{"formula": "Co2NiCu3", "sg": "P-3m1", "xc": "MACE-MPA-0 (machine-learned potential)", "formation energy [eV/atom]": 0.0}